compound	symmetry	system	functional	remark	result
chd adsorbed on Ru/Si-terminated CsCl-type RuSi(110)	-	chd: 1,3-cyclohexadiene	detailed balance with unit sticking on optB88-vdW//rev-vdW-DF2	the same calculation in rev-vdW-DF2 missed its lab check on binding energies	log10 k_des (s⁻¹) at 200 °C 3.9; log10 k_des (s⁻¹) at 300 °C 6.4; log10 k_des (s⁻¹) at 400 °C 8.1
monolayer MoS2 under 1.5% of biaxial tension	-	-	r2SCAN+rVV10	a thin slab's edges, which may be those of its other face	valence band maximum relative to the vacuum level -6.05 eV; conduction band minimum relative to the vacuum level -4.64 eV
Ga-Zn-O in the amorphous phase (Ga:Zn at. ratio 1:1)	-	Ga atom (with a share of the trapped electrons; neighbours O at 1.86, 1.87 and 2.01 Å; nearest metal Ga at 2.38 Å; 4.33 Å from the defect) at an O vacancy holding one H (charge -1; as H on metal; the missing O was bonded to 3 Ga; nearest metals Ga at 1.8 Å, Ga at 1.9 Å, Ga at 2.3 Å, Zn at 3.1 Å and Zn at 3.2 Å)	HSE06 ΔSCF on r2SCAN geometries	not checked against measurements; a learned potential made the glass; metals trap two of the electrons, and in HSE06 such forms are almost never as stable as charge +1; without the cell's charged background, about 0.2 eV higher per unit of positive charge	E_B(Ga 2p) − ⟨E_B(Ga 2p, defect-free film)⟩ -0.37 eV
gaseous MoCpH	-	name: (cyclopentadienyl)hydridomolybdenum	ωB97M-V//ωB97X-D3(BJ)	not checked against measurements; a ground state's spin is unsure	ionization energy without geometry relaxation 6.61 eV; adiabatic IP 6.33 eV; EA_v 0.54 eV; adiabatic electron affinity (AEA) 0.84 eV
the gas-phase dissociative electron attachment e⁻ + RhO(OH)2 → Rh(OH)2 + O⁻	-	-	ωB97M-V//ωB97X-D3(BJ)	not checked against measurements; unsure, as CCSD(T) disagrees	thermodynamic energy threshold E_thr at 0 K 2.02 eV
4H-silicon carbide	-	Si-site Mn (Mn_Si), 4H, site Si_k, q = +1, 2S = 2, n_def = 1 × 10²⁰ cm⁻³, no phonon-carrier scattering	PBEsol (partly with r2SCAN force constants) + T-matrix and Boltzmann transport	the same calculation in r2SCAN missed its lab check on dopants that give free carriers; the defect's scattering is probably a little low; leaves out scattering by the defect's spin or reorientation; from a small supercell, whose images affect the defect strongly	300 K lattice thermal conductivity k_⊥c 236 W m-1 K-1; κ_ph(300 K) along c 210 W m-1 K-1
IGZO (InGaZnO₄)	P2/m	native O interstitial paired with Ga-site Al (Oᵢ–Al_Ga), Ga and Zn ordered in rows, charge +2, C1 symmetry, atom: the defect's Al, with 5 O as neighbours	r²SCAN	-	highest single-atom vibrational wavenumber with all other atoms frozen 561 cm-1; ν̃_E (intermediate-stiffness axis, all other atoms fixed) 473 cm-1; lowest principal Einstein frequency of the atom with the rest of the lattice held fixed 435 cm-1
CH₃CH(CH₃)OH(ads) → CH₃CH(CH₂)OH(ads) + H(ads) on the Rh(111) surface	-	-	r2SCAN+rVV10//rev-vdW-DF2	the same calculation in rev-vdW-DF2 missed its lab check; the slab's lower magnetic state isn't used	activation energy from the adsorbed reactant 0.63 eV; energy of the activated complex relative to the reactant in the gas phase -0.40 eV
reaction cyclo[CH(SiH3)CHCHCHCH]* → (Cp)* + SiH3* on Si/Ti-terminated C54-TiSi2(131) (axes a < b < c)	-	-	RPBE//rev-vdW-DF2	not checked against measurements	ΔE of reaction with adsorbates at infinite separation -1.52 eV
Ga-Zn-O in the amorphous phase (Ga:Zn at. ratio 1:5)	-	Zn atom (bonded to 3 O; to 4 O without the defect; 2.48 Å from the defect) at an O vacancy (charge +2; the missing O was bonded to 4 Zn; nearest metals Zn at 2.4 Å, Zn at 2.5 Å, Zn at 2.5 Å, Zn at 2.7 Å and Zn at 3.6 Å)	r²SCAN	such values missed their lab check; a learned potential made the glass	C_Q(⁶⁷Zn) 55.9 MHz; quadrupolar asymmetry parameter η_Q 0.28
single interstitial Mo atom in a-TiSi	-	initially placed in the largest voids and relaxed, averaged over sites	PBEsol on r2SCAN geometries	not checked against measurements; a learned potential made the glass	solution energy relative to bulk Mo 0.13 eV
amorphous SiOCN with 11% H (modelled as Si40O40N18C10H14)	-	one H2O molecule, at one cell's bottleneck, centred 3.09 Å from the nearest atom of the undisturbed glass, closest contact H to O 2.18 Å	r2SCAN on r2SCAN+rVV10 geometries	not checked against measurements; the glass is a bond-switching model; for the intact gas, which may also react with the glass; the top is approximate, as no saddle converged	bottleneck energy of the easiest permeation path through the glass, relative to the permeant in vacuum -0.32 eV; diffusion barrier (highest point on the lowest-barrier path through the glass, relative to the lowest-energy site) 0.30 eV